Calculated properties

Compound; Space group; System; Functional; Minimum He-Mo distance [Å]; Minimum He-Si distance [Å]; Distance from He to the nearest ideal Mo lattice site (vacant) [Å]
Mo3Si; Pm-3n; He trapped at a vacancy of Mo, He next to 2 Mo and 4 Si; r²SCAN; 2.29; 2.70; 0.00